DFT results

Compound & Space group & System & Method & Result \\
\hline
beta-Si3N4 & P63/m & C on N's site next to C on Si's site, charge 0, Cs symmetry, atom: the defect's C nearest to N, with 3 N and 1 C as neighbours & r²SCAN & largest principal self-force constant with all other atoms frozen 31.6 eV/Å²; on-site force constant along the intermediate principal axis (all other atoms fixed) 24.3 eV/Å²; minimum principal value of the onsite force-constant tensor Φ$_{ii}$ (all other atoms clamped) 23.2 eV/Å² \\
diamond cubic Si & Fd-3m & Au on Si's site next to C on Si's site, charge -1, C3v symmetry, atom: the defect's C, with 3 Si and 1 Au as neighbours & r²SCAN & largest principal self-force constant with all other atoms frozen 17.2 eV/Å²; on-site force constant along the intermediate principal axis (all other atoms fixed) 17.1 eV/Å²; minimum principal value of the onsite force-constant tensor Φ$_{ii}$ (all other atoms clamped) 9.17 eV/Å² \\
4H-SiC & P6$_3$mc & O-O pair ($\mathrm{O_{i}}$–$\mathrm{O_{i}}$), 4H polytype, charge 0, Cs symmetry, atom: the defect's O with the longer distance to its nearest C, with 1 C and 2 Si as neighbours & r²SCAN & largest principal self-force constant with all other atoms frozen 51.1 eV/Å²; on-site force constant along the intermediate principal axis (all other atoms fixed) 19.8 eV/Å²; minimum principal value of the onsite force-constant tensor Φ$_{ii}$ (all other atoms clamped) 5.10 eV/Å² \\
bixbyite In2O3 & Ia-3 & C on O's site next to W on In's site, charge +3, C1 symmetry, atom: the defect's C, with 1 O, 1 W and 2 In as neighbours & r²SCAN & largest principal self-force constant with all other atoms frozen 32.2 eV/Å²; on-site force constant along the intermediate principal axis (all other atoms fixed) 12.8 eV/Å²; minimum principal value of the onsite force-constant tensor Φ$_{ii}$ (all other atoms clamped) 6.99 eV/Å² \\
alpha-quartz SiO2 & P3221 & Sn on Si's site next to interstitial O, charge 0, C1 symmetry, atom: the defect's O, with 1 O and 1 Sn as neighbours & r²SCAN & largest principal self-force constant with all other atoms frozen 24.2 eV/Å²; on-site force constant along the intermediate principal axis (all other atoms fixed) 21.4 eV/Å²; minimum principal value of the onsite force-constant tensor Φ$_{ii}$ (all other atoms clamped) 1.30 eV/Å² \\
monoclinic ZrO$_2$ & P2$_1$/c & H-Si pair ($\mathrm{H_{i}}$–$\mathrm{Si_{Zr}}$), charge -1, C1 symmetry, atom: the defect's H, with 1 Si as neighbours & r²SCAN & largest principal self-force constant with all other atoms frozen 26.2 eV/Å²; on-site force constant along the intermediate principal axis (all other atoms fixed) 3.15 eV/Å²; minimum principal value of the onsite force-constant tensor Φ$_{ii}$ (all other atoms clamped) 2.87 eV/Å²; harmonic ZPE(H) − ZPE(D) 80 meV \\
m-HfO$_2$ & - & N-Si pair ($\mathrm{N_{i}}$–$\mathrm{Si_{Hf}}$), charge +2, C1 symmetry, atom: the defect's N, with 2 O and 1 Si as neighbours & r²SCAN & largest principal self-force constant with all other atoms frozen 63.8 eV/Å²; on-site force constant along the intermediate principal axis (all other atoms fixed) 47.6 eV/Å²; minimum principal value of the onsite force-constant tensor Φ$_{ii}$ (all other atoms clamped) 5.73 eV/Å² \\
α-Al2O3 & R-3c & F on O's site, charge +1, C2 symmetry, atom: the defect's F, with 4 Al as neighbours & r²SCAN & largest principal self-force constant with all other atoms frozen 11.6 eV/Å²; on-site force constant along the intermediate principal axis (all other atoms fixed) 8.87 eV/Å²; minimum principal value of the onsite force-constant tensor Φ$_{ii}$ (all other atoms clamped) 6.48 eV/Å² \\